Simulation summary

HSE06 run on Pt2CuZn (#225) finished: enthalpy of formation = -0.5 eV/atom
r2SCAN+rVV10 run on PdTeSe (#14) finished: average volume per atom = 23 A^3/atom
DD-PBE0+SOC run on InGaAlP3 (C2221) finished: calculated Eg = 2.2 eV
HSE06 run on Sc4C2SbP (#187) finished: electronic density of states near the Fermi level (within about 0.2 eV) = 0.173 states/eV per atom
PET-OMAD-S (machine-learned potential) run on BaPbC4N4S4 (#5) finished: enthalpy of formation = -0.2 eV/atom
MS1 run on WAl5 (R-3c) finished: average volume per atom = 15 A^3/atom
r2SCAN+D3(BJ)-ATM run on SrSnF6 (#149), +1.8% shear strain between [11-20] and [1-100] finished: total (electronic + ionic) dielectric constant = 6
AM05 run on SrZnGa (#194) finished: electronic density of states near the Fermi level (within about 0.2 eV) = 0.692 states/eV per atom